First-principles data

At the r2SCAN+U level, RbBe₂MoF₈ (R3̄, #148) shows an effective density of states in the valence band at room temperature of 1.2e+21 cm⁻³, a splitting between the top valence band and the next same-spin band of 0.17 eV and an E_VBM − E_VBM(opposite spin) of 1.97 eV.
At the r2SCAN level, BaBiOsO₆ (P312, #149) shows a ΔE_f of -1.63 eV/atom.
At the r2SCAN+U+rVV10 level, MgMn₃Cl₈ (R3̄m, #166) shows a Bader volume averaged over Mg sites of 5.5 Å³, a Bader volume averaged over Mn sites of 11.2 Å³ and a Bader volume averaged over Cl sites of 29.0 Å³.
According to r2SCAN+U+rVV10, NaTiBr₄ (P2/m, #10) has a 3d orbital population per Ti atom (occupied states) of 2.4, a Ti 3d-band center vs. VBM (occupied states) of -1.86 eV, a 4p orbital population per Br atom (occupied states) of 5.5 and a Br 4p-band center vs. VBM (occupied states) of -2.24 eV.